Calculated properties

According to r2SCAN+rVV10 shifted to the HSE06 gap, K2Mg3SiAs4 (C222) has a refractive index along the a axis at 589 nm of 3.15, a refractive index at 589 nm for light polarized along b of 3.12 and a refractive index along the c axis at 589 nm of 3.13. According to r2SCAN, Au3AgPd6 (P2_1/m, No. 11) has an average QTAIM atomic volume of Pd of 15.3 Å3, an average QTAIM atomic volume of Ag of 15.2 Å3 and an average QTAIM atomic volume of Au of 17.4 Å3. According to HSE06, RhCs4O5 (I4, No. 79) has a calculated band gap of 2.12 eV. According to r2SCAN, Ir2NiBa (R-3m, No. 166) has a principal component of the electric field gradient at the barium site of -20.1 ×10²¹ V/m², a Ba quadrupolar asymmetry parameter ηQ of 0.00, a magnitude of e²qQ/h at the Ba site of 115 MHz, a highest NQR transition frequency for Ba of 57.3 MHz, a principal component of the electric field gradient at the nickel site of -1.95 ×10²¹ V/m² and a Ni quadrupolar asymmetry parameter ηQ of 0.00. According to r2SCAN shifted to the HSE06 gap, HgPb2SrF8 (Pmmm, No. 47) has a direct absorption edge (α = 1 μm⁻¹) of 4.40 eV, a calculated absorption onset energy minus bandgap of 0.44 eV, a direct absorption edge (α = 10 μm⁻¹) of 4.70 eV, an α_dir(589 nm) of 0.00 per μm and an ideal solar conversion efficiency of a 0.5 micron thick PV cell without phonon-assisted absorption of 0.0 %. At the r2SCAN+rVV10 level, BiLaRb2Se4 (P2/m, No. 10) shows a volume of 32.6 Å3/atom. At the r2SCAN+rVV10 level, NaAg2SbCl8 (P-1) shows an average QTAIM atomic volume of Na of 9.6 Å3, an average QTAIM atomic volume of Ag of 20.9 Å3, an average QTAIM atomic volume of Sb of 12.9 Å3 and an average QTAIM atomic volume of Cl of 29.2 Å3. According to r2SCAN, Ga2CuSc8 (C2/m, No. 12) (remark: metallic, and in good metals electrons carry most of the heat) has a K/μ of 2.11, a longitudinal speed of sound of 5.26 km/s, a transverse speed of sound of 2.84 km/s, an average sound velocity of 3.17 km/s, a Debye temperature (ΘD) of 340 K and a glass limit of κ_lat of 0.79 W m⁻¹ K⁻¹.